First-principles data

## CrAsSe [P2$_{1}$3, No. 198]
r2SCAN results
3d orbital population per Cr atom (occupied states): 4.8
centroid of the occupied Cr 3d PDOS (E$_{VBM}$ = 0): -1.70 eV
4s orbital population per As atom (occupied states): 1.7
centroid of the occupied As 4s PDOS (E$_{VBM}$ = 0): -10.09 eV
4p orbital population per As atom (occupied states): 3.6
centroid of the occupied As 4p PDOS (E$_{VBM}$ = 0): -2.33 eV

## LaRh6Sn3Si [P-6m2]
r2SCAN results
5d orbital population per La atom (occupied states): 2.2
occupied La 5d band centre relative to E$_{F}$: -2.66 eV
4f orbital population per La atom (occupied states): 0.2
occupied La 4f band centre relative to E$_{F}$: -1.66 eV
4d orbital population per Rh atom (occupied states): 8.4
occupied Rh 4d band centre relative to E$_{F}$: -2.40 eV

## Rb$_{2}$PuAs$_{2}$O$_{6}$ [P-3m1, No. 164]
r2SCAN+U results
4p orbital population per Rb atom (occupied states): 6.0
centroid of the occupied Rb 4p PDOS (E$_{VBM}$ = 0): -9.79 eV
6d orbital population per Pu atom (occupied states): 1.6
centroid of the occupied Pu 6d PDOS (E$_{VBM}$ = 0): -3.48 eV
5f orbital population per Pu atom (occupied states): 4.8
centroid of the occupied Pu 5f PDOS (E$_{VBM}$ = 0): -1.55 eV

## Ba$_{2}$SrSnN [P4/mmm, No. 123]
r2SCAN+rVV10 results
5p orbital population per Ba atom (occupied states): 5.9
occupied Ba 5p band centre relative to E$_{F}$: -13.07 eV
5s orbital population per Sn atom (occupied states): 1.7
occupied Sn 5s band centre relative to E$_{F}$: -6.07 eV
5p orbital population per Sn atom (occupied states): 4.0
occupied Sn 5p band centre relative to E$_{F}$: -0.59 eV

## SrNdCuS$_{3}$ [Pnma, No. 62]
r2SCAN results
5d orbital population per Nd atom (occupied states): 1.9
3d orbital population per Cu atom (occupied states): 9.7
centroid of the occupied Cu 3d PDOS (E$_{VBM}$ = 0): -1.72 eV
3p orbital population per S atom (occupied states): 5.0
centroid of the occupied S 3p PDOS (E$_{VBM}$ = 0): -2.73 eV

## Ca$_{3}$Pt$_{4}$Zn$_{4}$ [Immm, No. 71]
r2SCAN results
5d orbital population per Pt atom (occupied states): 9.5
occupied Pt 5d band centre relative to E$_{F}$: -3.08 eV
3d orbital population per Zn atom (occupied states): 10
occupied Zn 3d band centre relative to E$_{F}$: -7.31 eV

## SrLaPd$_{2}$ [P2$_{1}$/m, No. 11]
r2SCAN results
5d orbital population per La atom (occupied states): 2.1
occupied La 5d band centre relative to E$_{F}$: -2.37 eV
4f orbital population per La atom (occupied states): 0.2
occupied La 4f band centre relative to E$_{F}$: -2.47 eV
4d orbital population per Pd atom (occupied states): 9.4
occupied Pd 4d band centre relative to E$_{F}$: -3.13 eV

## AgAl(SeO$_{3}$)$_{2}$ [Pna2$_{1}$, No. 33]
r2SCAN results
2p orbital population per O atom (occupied states): 5.0
centroid of the occupied O 2p PDOS (E$_{VBM}$ = 0): -3.43 eV

## Sc$_{3}$CoRu$_{2}$Ga$_{3}$ [P-62m, No. 189]
r2SCAN results
4s orbital population per Ga atom (occupied states): 1.2
occupied Ga 4s band centre relative to E$_{F}$: -6.64 eV
4p orbital population per Ga atom (occupied states): 2.3
occupied Ga 4p band centre relative to E$_{F}$: -2.89 eV

## Ca$_{3}$Au$_{9}$Ga$_{2}$ [Pnnm, No. 58]
r2SCAN results
5d orbital population per Au atom (occupied states): 9.7
occupied Au 5d band centre relative to E$_{F}$: -4.67 eV
4s orbital population per Ga atom (occupied states): 1.4
occupied Ga 4s band centre relative to E$_{F}$: -6.85 eV
4p orbital population per Ga atom (occupied states): 2.8
occupied Ga 4p band centre relative to E$_{F}$: -3.28 eV

## La$_{2}$MgPdO$_{6}$ [P2$_{1}$/c, No. 14]
r2SCAN results
5d orbital population per La atom (occupied states): 1.1
centroid of the occupied La 5d PDOS (E$_{VBM}$ = 0): -2.69 eV
4f orbital population per La atom (occupied states): 0.2
centroid of the occupied La 4f PDOS (E$_{VBM}$ = 0): -1.79 eV
4d orbital population per Pd atom (occupied states): 7.8
centroid of the occupied Pd 4d PDOS (E$_{VBM}$ = 0): -3.67 eV

## Eu3Ni6Si2 [Im-3m]
r2SCAN results
5d orbital population per Eu atom (occupied states): 2.1
occupied Eu 5d band centre relative to E$_{F}$: -2.77 eV
4f orbital population per Eu atom (occupied states): 6.7
occupied Eu 4f band centre relative to E$_{F}$: -0.46 eV
3d orbital population per Ni atom (occupied states): 8.9
occupied Ni 3d band centre relative to E$_{F}$: -1.93 eV

## ScZrPt$_{2}$Sn$_{2}$ [R3m, No. 160]
r2SCAN results
5s orbital population per Sn atom (occupied states): 1.4
occupied Sn 5s band centre relative to E$_{F}$: -7.38 eV
5p orbital population per Sn atom (occupied states): 3.1
occupied Sn 5p band centre relative to E$_{F}$: -2.46 eV

## Na2Mg(CO3)2 [R-3]
r2SCAN results
2p orbital population per C atom (occupied states): 1.4
centroid of the occupied C 2p PDOS (E$_{VBM}$ = 0): -5.86 eV
2p orbital population per O atom (occupied states): 4.9
centroid of the occupied O 2p PDOS (E$_{VBM}$ = 0): -2.96 eV

## CsSeO$_{3}$F [P2$_{1}$/c, No. 14]
r2SCAN results
2p orbital population per F atom (occupied states): 5.5
centroid of the occupied F 2p PDOS (E$_{VBM}$ = 0): -3.80 eV

## Mn$_{4}$(PO$_{4}$)$_{3}$ [Cc, No. 9]
r2SCAN+U results
3d orbital population per Mn atom (occupied states): 5.1
centroid of the occupied Mn 3d PDOS (E$_{VBM}$ = 0): -3.05 eV
3p orbital population per P atom (occupied states): 1.0
centroid of the occupied P 3p PDOS (E$_{VBM}$ = 0): -6.56 eV
2p orbital population per O atom (occupied states): 5.1
centroid of the occupied O 2p PDOS (E$_{VBM}$ = 0): -4.36 eV

## YZrCo$_{8}$B$_{2}$ [Cmmm, No. 65]
r2SCAN results
4d orbital population per Y atom (occupied states): 2.3
occupied Y 4d band centre relative to E$_{F}$: -2.72 eV
4d orbital population per Zr atom (occupied states): 3.0
occupied Zr 4d band centre relative to E$_{F}$: -2.69 eV
3d orbital population per Co atom (occupied states): 7.8
occupied Co 3d band centre relative to E$_{F}$: -2.57 eV

## AgIrSbO$_{6}$ [P-31c, No. 163]
r2SCAN results
5p orbital population per Sb atom (occupied states): 1.0
occupied Sb 5p band centre relative to E$_{F}$: -5.82 eV
2p orbital population per O atom (occupied states): 4.9
occupied O 2p band centre relative to E$_{F}$: -3.95 eV

## Lu$_{2}$AlSi$_{2}$ [Immm, No. 71]
r2SCAN results
3p orbital population per Si atom (occupied states): 2.9
occupied Si 3p band centre relative to E$_{F}$: -3.27 eV

## AlVMoO$_{7}$ [Pnma, No. 62]
r2SCAN results
2p orbital population per O atom (occupied states): 4.8
centroid of the occupied O 2p PDOS (E$_{VBM}$ = 0): -2.28 eV

## CaZnPb [P6$_{3}$mc, No. 186]
r2SCAN results
3d orbital population per Zn atom (occupied states): 10
occupied Zn 3d band centre relative to E$_{F}$: -8.00 eV
6s orbital population per Pb atom (occupied states): 1.8
occupied Pb 6s band centre relative to E$_{F}$: -9.42 eV
6p orbital population per Pb atom (occupied states): 4.1
occupied Pb 6p band centre relative to E$_{F}$: -2.64 eV

## Na$_{2}$Pb$_{2}$InBr$_{7}$ [Imm2, No. 44]
r2SCAN+rVV10 results
4p orbital population per Br atom (occupied states): 5.5
centroid of the occupied Br 4p PDOS (E$_{VBM}$ = 0): -2.19 eV

## Hf$_{2}$Zn$_{3}$Ga [Fmmm, No. 69]
r2SCAN results
5d orbital population per Hf atom (occupied states): 3.5
occupied Hf 5d band centre relative to E$_{F}$: -2.15 eV
3d orbital population per Zn atom (occupied states): 9.9
occupied Zn 3d band centre relative to E$_{F}$: -7.50 eV
4s orbital population per Ga atom (occupied states): 1.2
occupied Ga 4s band centre relative to E$_{F}$: -7.25 eV

## LaPd$_{2}$Zn$_{9}$ [I4$_{1}$/amd, No. 141]
r2SCAN results
5d orbital population per La atom (occupied states): 3.0
occupied La 5d band centre relative to E$_{F}$: -2.17 eV
4f orbital population per La atom (occupied states): 0.2
occupied La 4f band centre relative to E$_{F}$: -1.45 eV
4d orbital population per Pd atom (occupied states): 9.6
occupied Pd 4d band centre relative to E$_{F}$: -3.35 eV